Computed values

## high-pressure δ-V₂O₅
derived from perturbation theory for the dielectric response (r2SCAN) results
largest principal refractive index: 3.26
largest principal Born charge of V: 8.95 e

## ZrCu₃Si₂ in P4/nmm, #129
phonons alone in r2SCAN, at 300 K results
mean free path of electrons at 300 K in r2SCAN: 12.8 nm

## RhIr in R3̄m, #166
r²SCAN results
density: 17.56 g/cm³
energy above competing phases: 2 meV/atom
cohesive energy: 6.31 eV/atom
states at Fermi level: 1.06 per eV per atom

## Pd₂AgH₂ in P3̄m1, #164
r²SCAN results
energy above competing phases: 27 meV/atom

## HgAsS3 in P-1
HSE results
theoretical band gap: 2.3 eV

## MoAsTe in P6₃/mmc, #194
r2SCAN+D4 results
volume: 22 Å³ per atom

## LiMgAgZn in F4̄3m, #216
r²SCAN results
volume: 16 Å³ per atom

## NdAuAs₂ in Pnma, #62
r2SCAN+rVV10 results
density: 9.48 g/cm³
energy above competing phases: 15 meV/atom
states at Fermi level: 0.11 per eV per atom

## BaAgInBi in Cmcm, #63
r²SCAN results
volume: 31 Å³ per atom

## chalcopyrite CuGaSe₂ in I4̄2d, #122
r2SCAN with spin-orbit coupling results
split-off energy of the valence edge in r2SCAN: 0.141 eV
spin splitting at the valence edge in r2SCAN: 3 meV
Rashba coefficient of the valence edge in r2SCAN: 0.15 eV Å
share of the valence edge's spins on one axis in r2SCAN: 50 %
overall share of the valence edge's spins on one axis in r2SCAN: 50 %

## TeSeO4 in P21
r2SCAN+rVV10 results
remark: without LO-TO splitting
top optical phonon: 924 cm⁻¹

## KNaRhH₅ in Pmm2, #25
r²SCAN results
highest vibration at Γ, without the longitudinal shift: 1882 cm⁻¹

## Ba2Sn2TeS3 in Pc
r²SCAN results
volume: 32 Å³ per atom

## KB₅C in P4mm, #99
r2SCAN, of the electrons alone, at long wavelengths results
refractive index: 2.391
birefringence: 0.045

## LaAu2In2 in I4/mmm
GGA-PBEsol results
volume: 23 Å³ per atom

## TlSbS₄ in P4/nbm, #125
rev-vdW-DF2 results
energy of formation: -0.2 eV per atom

## ScOs₂Sb in Fm3̄m, #225
r2SCAN+rVV10 results
volume: 16 Å³ per atom

## TiWTc₂ in F4̄3m, #216
r²SCAN results
net moment: 0.0 μB per atom

## AlRhO₃ in C2/m, #12
HSE results
theoretical least direct gap: 3.41 eV

## La₂AlCl in I4₁/amd, #141
r2SCAN+rVV10 results
net moment: 0.0 μB per atom

## Li2SiF6 in Immm
r2SCAN+rVV10 results
energy of formation: -3.4 eV per atom
observed: Li2SiF6 (P321): formation enthalpy -688.9 kcal/mol (298 K)

## La₃HoO₄Te₂ in P4mm, #99, temperature: 300
Boltzmann equation in PET-OMat, on a structure that the potential relaxed and DFT didn't results
share of the lattice thermal conductivity that is tunnelling between modes at 300 K by the Boltzmann equation in a learned potential: 3 %
share of the heat-carrying phonons' scattering that is by four-phonon collisions at 300 K by the Boltzmann equation in a learned potential: 8 %
free path beyond which half of the heat is carried at 300 K by the Boltzmann equation in a learned potential: 16.0 nm

## MgAlGe in P4/nmm, #129
r²SCAN results
density: 3.71 g/cm³
energy above competing phases: 135 meV/atom
cohesive energy: 3.12 eV/atom
states at Fermi level: 0.33 per eV per atom

## NaCuTe in P2₁/m, #11
r2SCAN+rVV10 results
theoretical least direct gap: 1.24 eV

## LaMgAg in P6̄2m, #189
r²SCAN results
volume: 26 Å³ per atom

## NaHfZrTe3 in R3m
GGA-PBEsol results
energy of formation: -0.9 eV per atom

## LiCaAuSb in F-43m
r²SCAN results
energy of formation: -0.6 eV per atom

## CsAg₃Re₄O₁₆ in C2, #5
r²SCAN results
volume: 16 Å³ per atom

## LaReSi₂ in Cmcm, #63
GGA-PBEsol results
net moment: 0.0 μB per atom

## UTeO₆ in R3̄, #148
r²SCAN results
highest vibration at Γ, without the longitudinal shift: 854 cm⁻¹
frequency of the strongest Raman line: 221 cm⁻¹
scattering efficiency of the strongest Raman line above 50 cm⁻¹: 828.4 10⁻⁹ per cm and steradian
scattering efficiency of all the Raman lines above 50 cm⁻¹, longitudinal ones aside: 1079.7 10⁻⁹ per cm and steradian
share of the strongest Raman line in the area of all above 50 cm⁻¹, longitudinal ones aside: 77 %

## IrAs₂ in Pa3̄, #205
r²SCAN results
energy of formation: -0.4 eV per atom

## rhombohedral PbZrO₃ in R3c, #161
r²SCAN results
hydrostatic piezoelectric coefficient: 49.2 pC/N
least principal strain coefficient in a field along the polar axis: 11.5 pC/N
largest piezoelectric shear coefficient: 103.6 pC/N
largest coupling of a shear thickness vibration: 41.0 %